Mn2FeZn (F-43m) / DFT (PBEsol) (remark: doubtful) / magnetization M 0.02 μ_B/atom